First-principles data

At the r²SCAN level, the point defect Vac_Ga⁰ (site 3 of 4) in rhombohedral As7 Ga8 N1 (No. 146) (calculated in a cell of 32 atoms) shows a calculated gap between filled and empty levels of 0.000 eV.

According to HSE06, the point defect Br_O in rhombohedral Ag3 N1 O3 Se1 (No. 161) (on 1 of 12 sublattice sites) has a calculated gap between filled and empty levels of 0.000 eV.

At the MS1 level, triclinic As5 Ga8 Sb2 Se1 (No. 1) (dopants on nearby sites) shows a calculated gap between filled and empty levels of 0.000 eV.

At the HSE06 level, the point defect Cr_Sn in orthorhombic strontium stannate (No. 62) (on 1 of 8 sublattice sites) shows a calculated gap between filled and empty levels of 2.696 eV, a net spin moment of the cell of 2 μB and a largest spin moment on one atom of 1.817 μB.

According to HSE06, the point defect P_Si (site 2 of 4) in monoclinic Ge3 Si2 Sn2 (No. 8) (on 1 of 12 sublattice sites) has a calculated gap between filled and empty levels of 0.000 eV.

According to r²SCAN+D3(BJ), Sb substituting for Se (site 4 of 5) in Hf4S2Se5Te (Pm) (1 in 20) has a calculated gap between filled and empty levels of 0.000 eV.

According to HSE06, the point defect Vac_Sn⁰ in rhombohedral B2 O6 Ra1 Sn1 (No. 148) (calculated in a cell of 40 atoms) (remark: doubtful: the cell's symmetry or starting geometry may have kept it from a lower structure) has a calculated gap between filled and empty levels of 0.000 eV.

At the HSE06 level, the point defect Pt_Ir in cubic Fe1 Ga1 Ir1 Ti1 (No. 216) (on 1 of 8 sublattice sites) shows a calculated gap between filled and empty levels of 0.000 eV, a net spin moment of the cell of 1 μB and a largest spin moment on one atom of 0.719 μB.

At the r²SCAN+rVV10 level, Mg substituting for Cu in Cu2GeSeTe2 (Cm) (1 in 12) shows a calculated gap between filled and empty levels of 0.000 eV.

According to HSE06, the point defect C_Se (site 2 of 3) in wurtzite-stannite Cu2CdSiSe4 (on 1 of 16 sublattice sites) has a calculated gap between filled and empty levels of 0.071 eV and a largest spin moment on one atom of 0.000 μB.

According to HSE06, the point defect Fe_Ru in rhombohedral F6 Na1 Ru1 (No. 148) (on 1 of 4 sublattice sites) has a calculated gap between filled and empty levels of 2.968 eV, a net spin moment of the cell of 12 μB and a largest spin moment on one atom of 2.696 μB.

At the HSE06 level, S substituting for N in Ga4NP2As (Pm) (1 in 4) shows a calculated gap between filled and empty levels of 0.000 eV.

According to r²SCAN, the point defect Vac_Ca⁰ in trigonal Au2 Ba1 Ca1 Sb2 (No. 164) (calculated in a cell of 24 atoms) has a calculated gap between filled and empty levels of 0.000 eV.

At the HSE06 level, the point defect Vac_C⁰ (next to 4 Si) in monoclinic ordered Ge2.5Si4.5C (No. 6) (calculated in a cell of 32 atoms) shows a calculated gap between filled and empty levels of 0.000 eV.

At the LDA level, the point defect Vac_F⁰ (site 2 of 6) in triclinic As1 F6 H1 K2 (No. 1) (calculated in a cell of 30 atoms) shows a calculated gap between filled and empty levels of 0.877 eV.

According to PBEsol+D3(BJ), the point defect Cd_Bi (3-fold site) in laitakarite (Bi4Se3) (No. 166) (on 1 of 16 sublattice sites) has a calculated gap between filled and empty levels of 0.000 eV.

According to DD-RSH-CAM, the point defect Ag_Zn (site 1 of 2) in orthorhombic Be1 O4 Zn3 (No. 31) (on 1 of 12 sublattice sites) has a calculated gap between filled and empty levels of 2.666 eV, a net spin moment of the cell of 1 μB and a largest spin moment on one atom of 0.472 μB.

According to r²SCANh, the point defect Mn_Ru in cubic La4 Mg1 Ru1 (No. 216) (on 1 of 4 sublattice sites) (remark: doubtful: the moment doesn't fit the electron count, so bands are partly filled on this k-mesh) has a calculated gap between filled and empty levels of 0.000 eV, a net spin moment of the cell of 2 μB and a largest spin moment on one atom of 4.194 μB.

At the GAM level, TiCoCuSn (F-43m) shows a calculated gap between filled and empty levels of 0.138 eV.

At the HISS level, Ca substituting for W in Ba2WO5 (Pnma) (1 in 4) shows a calculated gap between filled and empty levels of 2.562 eV, a net spin moment of the cell of 2 μB and a largest spin moment on one atom of 0.884 μB.

According to r²SCAN, Mn substituting for Co in AuCoS2 (R-3m) (1 in 7) has a calculated gap between filled and empty levels of 0.000 eV.

At the DD-RSH-CAM level, the point defect Mg_Ga (site 1 of 2) in rhombohedral ordered In1.5Ga0.5O3 (No. 148) (on 1 of 4 sublattice sites) shows a calculated gap between filled and empty levels of 0.000 eV, a net spin moment of the cell of 1 μB and a largest spin moment on one atom of 0.075 μB.

At the GAM level, the point defect Ga_Hg (site 3 of 4) in monoclinic ordered Mg0.2Hg0.8Te (No. 8) (on 1 of 12 sublattice sites) shows a calculated gap between filled and empty levels of 0.000 eV.

At the SG4 level, the point defect Sb_Al⁰ in orthorhombic Al1 Ga3 P3 Sb1 (No. 38) (calculated in a cell of 32 atoms) shows a calculated gap between filled and empty levels of 0.000 eV.